reactant complex of the gas-phase oxygen transfer WO3 + CO → WO2 + CO2, total electron spin 0 | PW6B95-D3(BJ)//ωB97X-D3(BJ) (remark: not checked against measurements) | enthalpy at 298 K relative to the separated reactants -135.7 kJ/mol
rutile TiO2 with 1 Mg for Ti and 1 O vacancy in 8 formula units, lowest arrangement found, (110) film at 0% biaxial strain, space group Cm, the ideal rutile cell's axes a ≤ b, single domain at 0 K and fixed strain | r2SCAN+rVV10 with PBEsol's Born charges and ε∞ (remark: this method missed its lab check; for one orientation of the dopants; the cell is polar, so this may be a frozen ferroelectric's response; undoped rutile TiO2 comes out much too soft) | mean static permittivity 78.9 | static permittivity normal to the film 69.2 | static permittivity along a 69.2 | static permittivity along b 69.2 | static permittivity along c 98.3
thermal ALD of RhAl on Al/Rh-terminated RhAl(110) from Rh(acac)(CO)2, then AlH3(N(CH3)3), doses: 10 Pa for 2 s then 100 Pa for 10 s, with 5 s purges, acac: acetylacetonate | a mean-field microkinetic model on r2SCAN+rVV10//rev-vdW-DF2 (worse than guessing on published processes) (remark: this model missed its lab check; the model has no sink for the precursor's carbon, so any that stays limits growth; saturation is unsure, as dense layers rebuild the surface; the cycles deposit an excess of the co-reactant's metal, off the film's composition, with solid Al2O3 favoured; the co-reactant alone keeps depositing its own metal) | net Al growth per cycle (400 °C) 470000 atoms/nm² | net Rh growth per cycle (400 °C) 0.91 atoms/nm²
SiC (space group #186), slip by 1/3[-1100] on the (0001) plane, 4H, glide-set plane, in-plane biaxial tension, ε = +2% | DFT (r2SCAN) | slip vector length 1.812 Å
N(CH3)3(ads) on AlCl-precovered Rh(111) with an AlCl areal density of 9.9 × 10^14 cm⁻², periodic surface cell of 1.01 square nanometres | r2SCAN+rVV10//rev-vdW-DF2 (remark: the same calculation in rev-vdW-DF2 missed its lab check on clean surfaces; the slab's lower magnetic state isn't used; it binds differently on the clean surface) | change in adsorption energy from the clean surface (positive if weaker) 1.19 eV
perovskite SrTiO3 with 3 Ca for Sr in 8 formula units, one quasi-random cell, stress-free | DFT (LDA) (remark: not checked against measurements; the perovskite cell's tilts and polarity may come from its cation order) | energy relative to 0.625 perovskite SrTiO3 + 0.375 perovskite CaTiO3 68.9 meV per formula unit
a-InGaZnO (In:Ga:Zn = 3:2:1), O atom (bonded to 2 In, 1 Ga and 1 Zn; 3.65 Å from the defect) at interstitial H (charge -1; as a hydroxyl; nearest metals Ga at 2.3 Å, Zn at 2.5 Å, Ga at 2.6 Å, In at 2.8 Å and In at 2.8 Å) | DFT (r2SCAN) (remark: such values missed their lab check; a learned potential made the glass; metals trap two of the electrons, and in HSE06 such forms are almost never as stable as charge +1; includes a lasting rearrangement of the glass) | quadrupole coupling C_Q of ¹⁷O 3.10 MHz | field-gradient asymmetry η 0.20
bare Ru(0001), reaction Ta(NtBu)(NMe2)3 → Ta(NtBu)(NMe2)2* + NMe2* (Ta(NtBu)(NMe2)3 = (tert-butylimido)tris(dimethylamido)tantalum) at a full inhibitor layer of aniline (bound by aniline → C6H6N* + ½ H2; 1.9 per nm²), 1.57 nm² cell, gas at 10 Pa | transition-state theory on optB88-vdW//r2SCAN+rVV10 (remark: not checked against measurements; from a constrained structure, not a true saddle; the product can fall back, so it assumes a further step that takes 1 s; with estimated vibrations) | log10 of the net rate per site in s⁻¹, ignoring competing reactions (150 °C) -9.6 | log10 of the net rate per site in s⁻¹, ignoring competing reactions (250 °C) -9.6 | log10 of the net rate per site in s⁻¹, ignoring competing reactions (350 °C) -11.0
SiMe3(NMe2) adsorbed on α-quartz SiO2(0001) with 9.7 geminal silanols per nm², molecular adsorption, coverage 0.70 nm⁻² | r2SCAN+rVV10 (remark: this method missed its lab check) | adsorption energy (negative if bound) -0.81 eV
ZnO, F_i, charge state -1 | DFT-PBEsol | on-site force constant of F (softest direction) 7.8 eV/Å² | on-site force constant of F (intermediate direction) 11.3 eV/Å² | on-site force constant of F (stiffest direction) 11.3 eV/Å²
O vacancy close to the SiO2/GaN interface for the two polar orientations of GaN, 4.8 Å into amorphous SiO2 from interface 2 (N face, (000-1), of GaN), site bonded to 2 Si, E_F at the GaN VBM, relative to O2 molecules | hybrid DFT (HSE06) (remark: one site in one model; a nearby site is lower; a lower state of another sort isn't counted; not checked against measurements) | formation energy (charge +2) 2.98 eV
reaction TaI5(g) + 14 AlH(CH3)2(g) → Al3Ta(s) + 15/2 Al(CH3)3(g) + 2 Al(CH3)2I(g) + 3/2 Al(CH3)I2(g) + 7 H2(g) | CCSD(T) with measured sublimation enthalpies and rev-vdW-DF2's formation energy of the solid | reaction enthalpy at 298 K -9.63 eV
neutral He atom interacting with a neutral Ne atom in vacuum, different orbitals for different spins, lowest state found | scalar-relativistic r2SCAN | net number of unpaired spins (1.2 Å apart) 0.00 | net number of unpaired spins (1.3 Å apart) 0.00 | net number of unpaired spins (1.4 Å apart) 0.00 | net number of unpaired spins (1.5 Å apart) 0.00 | net number of unpaired spins (1.6 Å apart) 0.00 | net number of unpaired spins (1.8 Å apart) 0.00
gaseous Ni(SiH3)2Cl2 | ωB97X-D3(BJ) | dipole moment 1.87 D
dissociation of adsorbed MoO2(C2H5)Cl into adsorbed MoO2(C2H4)Cl and H on Mo(110) | RPBE//rev-vdW-DF2 (remark: this method puts whole depositions too far uphill) | reaction energy (each species adsorbed separately) -0.42 eV
reaction RuF* → Ru* + F* on Ru/Si-terminated CsCl-type RuSi(110) | r2SCAN+rVV10//rev-vdW-DF2 (remark: this method puts whole depositions too far uphill) | reaction energy (each species adsorbed separately) 0.04 eV